[r²SCAN] RhAl (Pm-3m), Ir migration by the vacancy mechanism, starting from Ir on Al's site and a vacancy of Al, whose lowest pair has Ir moved to Rh's site (remark: not checked against measurements; an upper bound; activation energies built on it missed their lab check): migration barrier in all three dimensions = 2.39 eV, E_saddle,max (solute hops) − E_min (solute–vacancy pair) = 2.03 eV
[RPBE on rescaled r²SCAN geometries] Os-Al compound OsAl (Pm-3m, No. 221), V_Al–P complex (remark: not checked against measurements; the lone vacancy reconstructs, with one Os atom moved from its own site to a site of Al): log10 of the vacancy concentration per host atom required to trap 50% of the P at 100 °C = -80.3, log10 of the vacancy concentration per host atom required to trap 50% of the P at 400 °C = -44.4, log10 of the vacancy concentration per host atom required to trap 50% of the P at 800 °C = -27.8
[r²SCAN] Pd2Si (P-62m), free-standing 1.24 nm diameter [0001] nanowire, 30 atoms per repeat, as Pd20Si10: g(E_F), electronic density of states per atom at the Fermi level = 0.260 states/(eV atom)
[binary-encounter-Bethe (BEB) theory on G0W0 levels//ωB97X-D3(BJ)] gaseous BF2I, name: difluoroiodoborane (remark: not checked against measurements): electron collisional ionisation rate coefficient in a Maxwellian plasma with kT_e = 2 eV = 2.2e-16 m³/s, electron collisional ionisation rate coefficient in a Maxwellian plasma with kT_e = 3 eV = 1.8e-15 m³/s, electron collisional ionisation rate coefficient in a Maxwellian plasma with kT_e = 5 eV = 1.2e-14 m³/s, electron collisional ionisation rate coefficient in a Maxwellian plasma with kT_e = 10 eV = 5.9e-14 m³/s
[PBEsol with a finer k-mesh on r²SCAN+rVV10 geometries] Ag(111)/Pca2_1-ZrO2(111)/Ag(111) junction in short circuit, monodomain ferroelectric 6 cation layers thick, fcc Ag strained to be commensurate with it, sharp interfaces, zero of polarization at cubic fluorite (remark: the same calculation in HSE06 missed its lab check; the electrode is strained by up to 6.2%): electron barrier height for polarization directed away from the interface = 1.43 eV, electron Schottky barrier height with polarization pointing toward the interface = 0.96 eV, depth of the valence-band maximum below the electrode Fermi level (P away from the interface) = 2.41 eV, Φ_p (P pointing toward the interface) = 2.89 eV
[LAK on r²SCAN geometries] amorphous oxide of Ga and Zn in the atomic ratio 1:2, O atom (bonded to 1 Ga and 3 Zn; to 1 Ga and 2 Zn without the defect; 3.47 Å from the defect) at interstitial H (charge -1; as a hydroxyl; nearest metals Ga at 2.4 Å, Ga at 2.5 Å, Zn at 2.8 Å, Ga at 2.8 Å and Zn at 3.3 Å) (remark: such values missed their lab check; a learned potential made the glass; it may ionize in a larger cell; metals trap two of the electrons, and in HSE06 such forms are almost never as stable as charge +1; includes a lasting rearrangement of the glass): C_Q (e²qQ/h) of ¹⁷O = -1.84 MHz
[PBEsol on HSE06 geometries] monoclinic ZrO2 (P21/c), Sc on Zr's site next to a vacancy of O, charge 0, spin 1/2, on the O site with 3 Zr at a mean 2.09 Å, about C1 symmetry, nucleus: O with 2 Zr at 2.03 to 2.06 Å and 1 Sc at 2.13 Å, 3.62 Å from the atom with the most spin: isotropic hyperfine interaction with the oxygen-17 nucleus = -7.77 MHz, A_dip(¹⁷O) (A∥ = A_iso + 2A_dip) = -1.89 MHz, ¹⁷O NQCC = 0.78 MHz, integrated spin magnetization in the atom's Voronoi volume = 0.032 electrons
[r²SCAN on r²SCAN+rVV10 geometries] fluorinated monoclinic HfO2(-111), with 18.3 F per nm², intact adsorbed Si(OEt)4, coverage 0.76 per nm² (remark: the surface is metastable, as it has a lower form; a bond of the surface opens): vacuum level (VL) shift due to the adsorbate, referenced to the adsorbate-free surface = -1.80 eV
[PBEsol on HSE06 geometries] SiO2/GaN stack with interfaces on the polar GaN faces, O vacancy (charge +2; 0.7 Å into the amorphous SiO2 from the interface at the Ga face (0001) of GaN; nearest its centre are N at 2.3 Å, Ga at 2.3 Å and Si at 2.4 Å) in a stack (remark: atoms' shifts narrowly missed their lab check; one small model of the interface): initial-state contribution to the defect-induced N 1s binding-energy shift of an atom 3.9 Å from the defect's center = 0.88 eV, initial-state contribution to the defect-induced Si 2p binding-energy shift of an atom 4.0 Å from the defect's center = 1.17 eV, initial-state contribution to the defect-induced N 1s binding-energy shift of an atom 4.1 Å from the defect's center = 0.73 eV, initial-state contribution to the defect-induced Si 2p binding-energy shift of an atom 4.1 Å from the defect's center = 1.24 eV, initial-state contribution to the defect-induced O 1s binding-energy shift of an atom 4.2 Å from the defect's center = 0.66 eV
[ωB97M-V/SMD//B3LYP-D4] the first transition state in the aqueous cleavage of the Si-O bond of Si(OSiH3)(OH)2-OSiH3 (a cluster model of SiO2) by OH⁻, no further explicit waters, etchant at 1 mol/L, associative path; at this point: Si-O forms and H transfer: Si-O WBO (bond to leaving group) = 0.65, IAO charge on the central Si atom = 1.90 e, intrinsic atomic orbital (IAO) charge of the departing oxygen = -1.03 e, Wiberg index of the developing Si···O bond = 0.21
[r²SCAN] zinc-blende SiGe (F-43m, No. 216), vacancy-C pair (V_{Si}–C_{Si}), an ordered alloy, charge -1, Cs symmetry, local vibrational mode: the highest of 3 (remark: the ground state's spin is unsure; a nearby empty level may soften the modes too much; the cell may be too small): ¹²C→¹³C isotope shift of the harmonic frequency for the defect's C atom = -19.0 cm-1
[r²SCAN] alpha-quartz silica (P3_221, No. 154), F-C pair (F_{O}–C_{Si}), N↑ − N↓ equivalent to 1 μB at q = 0 and 0 μB at q = -1, higher-lying local minimum at q = -1 (remark: it has rearranged away from the named sites): offset ΔQ of the potential energy curve minima for charge states 0 and -1 = 2.48 amu^½ Å, largest atom displacement on changing charge state, 0/-1 = 0.27 Å
[HSE06 on r²SCAN geometries] amorphous oxide of Ga and Zn in the atomic ratio 1:5, O atom (bonded to 4 Zn at 1.91 to 2.05 Å) (the higher in coupling of 2 such), sample 6, generated by quenching, no defect introduced (remark: such values missed their lab check; a learned potential made the glass): C_Q (e²qQ/h) of ¹⁷O = 3.09 MHz
[PBEsol on HSE06 geometries] Si(110)–SiO2 interface, interstitial H (charge +1; 0.6 Å into the Si from the interface; nearest its centre are H at 0.0 Å, Si at 1.6 Å and Si at 1.6 Å) in a stack (remark: atoms' shifts narrowly missed their lab check; one small model of the interface): initial-state contribution to the defect-induced Si 2p binding-energy shift ΔE_B of an individual atom 1.6 Å from the defect center (algebraically lower of 2 distinct shifts at that distance) = 0.97 eV, defect-induced ΔE_B(Si 2p) (initial state, one atom 1.6 Å from the defect center, higher of 2 distinct values there) = 1.04 eV, initial-state contribution to the defect-induced O 1s binding-energy shift of an atom 2.4 Å from the defect's center = 0.73 eV, initial-state contribution to the defect-induced O 1s binding-energy shift of an atom 2.5 Å from the defect's center = 0.67 eV, initial-state contribution to the defect-induced Si 2p binding-energy shift of an atom 3.0 Å from the defect's center = 0.48 eV, initial-state contribution to the defect-induced O 1s binding-energy shift of an atom 3.1 Å from the defect's center = 0.44 eV
[ωB97M-V/SMD//B3LYP-D4] water attack on the Si-O bond of SiF2-O in the SiF2O(SiH2O) ring (cluster model for strained SiO2), aided by H3PO4, in aqueous solution, explicit solvation by 3 further H2O, 1 mol dm⁻³ etchant, by an associative mechanism (remark: this method missed its lab check; the change with temperature is unreliable; rough, as its top isn't a saddle): Gibbs free energy of activation ΔG‡ at 80 °C for the greatest climb from the reactants or any previously reached minimum = 39.4 kJ/mol, decadic logarithm of the Eyring–Polanyi rate per bond in s⁻¹ at 80 °C with etchant at 1 mol dm⁻³ = 7.0, Gibbs free energy of activation ΔG‡ at 160 °C for the greatest climb from the reactants or any previously reached minimum = 53.4 kJ/mol, decadic logarithm of the Eyring–Polanyi rate per bond in s⁻¹ at 160 °C with etchant at 1 mol dm⁻³ = 6.5
[LAK on r²SCAN geometries] amorphous oxide of In and Ga in the atomic ratio 3:1, O atom (bonded to 4 In; 2.90 Å from the defect) at an O vacancy holding two H (charge +2; as one H on metal and a hydroxyl; the missing O was bonded to 4 In; nearest metals In at 2.2 Å, In at 2.2 Å, In at 2.2 Å, In at 2.7 Å and In at 3.8 Å) (remark: such values missed their lab check; a learned potential made the glass): C_Q (e²qQ/h) of ¹⁷O = -1.91 MHz
[HSE06 (relaxed in HSE06) + transition-state theory with r²SCAN prefactors] one H sitting in an O vacancy of amorphous In-Sn oxide having In:Sn = 9:1, averaged across sites (remark: a learned potential made the glass; not checked against measurements; in r2SCAN it would probably ionise first at most sites): log10 of the hop rate (s⁻¹) for the lowest-barrier jump of metal-bound H to form a hydroxyl, charge state +1, 100 °C = -3.7, log10 of the hop rate (s⁻¹) for the lowest-barrier jump of metal-bound H to form a hydroxyl, charge state +1, 250 °C = 1.0, log10 of the hop rate (s⁻¹) for the lowest-barrier jump of metal-bound H to form a hydroxyl, charge state +1, 400 °C = 3.8
[LDA on r²SCAN+rVV10 geometries] Pca2_1 ZrO2 (100) slab in vacuum (6 cation layers), polar c direction, nothing adsorbed, each 51 Å² 1×2 cell with 1 O vacancy and 2 Dy in place of Zr, Dy in the second cation plane from the top (remark: not checked against measurements; the doped film is only metastable): dopant solution energy per Dy atom, bixbyite Dy2O3 consumed and monoclinic ZrO2 released = 0.290 eV per Dy, Δ(E_vac,near − E_vac,far) on doping (faces near to and far from the dopants) = -0.35 eV
[rev-vdW-DF2] SiH2I2* → SiHI2* + H* on Cl-precovered, Si-terminated tetragonal MoSi2(112) (8.1 Cl/nm²), supercell area of 1.24 nm² (remark: the layer has a lower arrangement that the search missed; the surface itself rearranges; the layer rearranges into a higher form than its reference, and a lower one may exist; may include a further rebuilding of the surface): d(Si–H) at the transition state for the bond being cleaved = 1.71 Å, magnitude of the imaginary vibrational wavenumber at the saddle point, slab kept rigid = 53 cm-1, Bader charge on the adsorbate in the transition state (net) = -0.19 e, zero-point energy correction to the forward activation energy = -0.07 eV
[r²SCAN] Nb diffusion in the Ir bulk (remark: this method missed its lab check): activation energy for migration of the Nb–vacancy pair on Ir sites = 2.81 eV
[HISS] interstitial H near the interface of SiO2 on relaxed Si0.5Ge0.5(001), 8.6 Å into the Si0.5Ge0.5 from interface 1, 2 Si neighbours at charge +1, 1 Si at charge -1 (remark: one site in one model; the same calculation in HSE06 missed its lab check): (+1/-1) charge transition level above the VBM of Si0.5Ge0.5 = 0.61 eV
[PBEsol on HSE06 geometries] theta-alumina, vacancy-Ga pair (V_{Al}–Ga_{Al}), charge -2, spin 1/2, on the Al site with 4 O at a mean 1.77 Å and the Al site with 4 O at a mean 1.77 Å, about C1 symmetry, nucleus: Al with 6 O at 1.84 to 2.05 Å, 1.89 Å from the atom with the most spin (remark: the isotropic part lacks core polarization): isotropic hyperfine parameter a for ²⁷Al = -23.0 MHz, axial part b of the aluminum-27 hyperfine interaction (A∥ = A_iso + 2b) = 0.96 MHz
[transition-state theory on rev-vdW-DF2] one adsorbed In atom on the bare (10-10) surface of GaN (remark: the same calculation in r2SCAN+rVV10 missed its lab check on barriers; the prefactor is assumed, and may be tenfold off): single-path hopping rate in the second most favorable direction at 25 °C = 0.068 s⁻¹, single-path hopping rate in the second most favorable direction at 100 °C = 54 s⁻¹, single-path hopping rate in the second most favorable direction at 250 °C = 120000 s⁻¹, single-path hopping rate in the second most favorable direction at 400 °C = 9.2e+06 s⁻¹
[PBEsol with a finer k-mesh on r²SCAN+rVV10 geometries] a shorted capacitor of wurtzite Zn0.67Mg0.33O (0001) between C-ended TiC(111) electrodes, 8 cation planes thick, ordered alloy with zigzag chains of the rarer cation, rock-salt TiC strained to fit the film, single domain (remark: the same calculation in HSE06 missed its lab check; the electrode is strained by up to 6.1%; an electrode reconstructed; an interface reacted; a band edge may be pinned at the Fermi level): electron barrier height for polarization directed away from the interface = 1.09 eV, electron Schottky barrier height with polarization pointing toward the interface = -0.02 eV, depth of the valence-band maximum below the electrode Fermi level (P away from the interface) = 0.56 eV, Φ_p (P pointing toward the interface) = 1.67 eV
[PBEsol on r²SCAN geometries] reconstructed β-Si3N4(0001) surface, free of adsorbates, recoil ejection of Si from the surface, primary knock-on atom Si, 0.61 Å deeper than the outermost atom, 4 Si–N bonds to the slab, directed along the normal toward vacuum, 1.50 nm² cell, 0 K (remark: not checked against measurements): frozen-geometry removal energy E_rem of neutral Si = 15.07 eV
[PBEsol on HSE06 geometries] diamond cubic silicon, Sn-Pt pair (Sn_{Si}–Pt_{Si}), charge +1, spin 1/2, about Cs symmetry, nucleus: Pt with 3 Si at 2.34 to 2.35 Å and 1 Sn at 2.59 Å, part of the defect, 2.35 Å from the atom with the most spin (remark: transition-metal guests' couplings missed their lab check; the orbital term is left out, and may be large): axial component (A_∥ − A_iso)/2 of the ¹⁹⁵Pt hyperfine tensor = 198 MHz
[PBEsol on HSE06 geometries] zinc-blende gallium arsenide, vacancy-Si pair (V_{As}–Si_{As}), charge -1, spin 1/2, about C1 symmetry, nucleus: Ga with 4 As at 2.44 to 2.46 Å, 4.12 Å from the atom with the most spin (remark: this charge is never the stable one): integrated spin magnetization in the atom's Voronoi volume = 0.027 electrons
[PBEsol ΔSCF on r²SCAN+rVV10 geometries] bare wurtzite ZnO(10-10), Cl atom (bonded to 2 Zn of the surface) of reacted SiMe3Cl (split into C3H9Si (on O) and Cl (on Zn)), coverage 0.75 per nm² (remark: its lab check passed, but had no case like this; other products may be lower): Cl 2p3/2 core-level binding energy (CLBE, from the surface's pre-adsorption vacuum level, aligned to one measured peak) = 203.76 eV
[r²SCAN] interstitial H in amorphous In-Ta oxide (In:Ta = 5:1), charge +1, as a hydroxyl whose O is bonded to Ta at 2.08 Å, In at 2.20 Å, with the next O 2.0 Å from H (remark: a learned potential made the glass; this method's wavenumbers just missed their lab check): harmonic O-H stretching frequency = 3561 cm-1, O–H bond distance = 0.975 Å, Bader charge of H = 0.61 e
[optB88-vdW//rev-vdW-DF2] the reaction Ti(N(CH3)2)3(Cp)* → Ti(CH3NCH2)(N(CH3)2)2(Cp)* + H* on Si-terminated C54-TiSi2(111) precovered with 13.2 H per nm², 1.82 nm² cell (remark: the same calculation in rev-vdW-DF2 missed its lab check on clean surfaces' barriers; the surface itself rearranges; the layer rearranges into a lower form than its reference; the layer has a lower arrangement that the search missed; counts from the reactant's rearranged layer; the top may be too high, as its layer is in a higher form than the reactant's; the search may have missed a lower arrangement of the layer; may include a further rebuilding of the surface; no saddle, and the path may rise further): maximum energy along the proposed reaction path, relative to the adsorbed reactant = 1.13 eV
[ωB97M-V/C-PCM//B3LYP-D4] aqueous reaction CH3C(O)OOH + H16GeO2Si9 (SMILES [OH][Ge]1([OH])[SiH]2[SiH2][SiH]3[SiH2][SiH]([SiH2]2)[SiH2][SiH]1[SiH2]3) → CH3COOH + H16GeO3Si9 (SMILES [OH][Ge]1([OH])[O][SiH]2[SiH2][SiH]3[SiH2][SiH]([SiH2]2)[SiH2][SiH]1[SiH2]3), in pure water, 1 M undissociated molecules, continuum solvation only (remark: checked against only a few measurements): Gibbs free energy change for the reaction at 25 °C = -432.6 kJ/mol
[TASK on r²SCAN+rVV10 geometries] γ-InSe in space group R3m with Cl on 3.12% of its Se sites, N(Cl) = 5.3×10²⁰ cm⁻³, layered bulk, ordered neutral dopant array, site with 3 nearest In in its layer's upper half along z, undoped-host r2SCAN+rVV10 cell, no SOC (remark: the same calculation in HSE06 missed its lab check): conductivity effective mass along c (pristine host, rigid-band model, same electron density) = 0.389 m0, conductivity effective mass perpendicular to c (pristine host, rigid-band model, same electron density) = 0.402 m0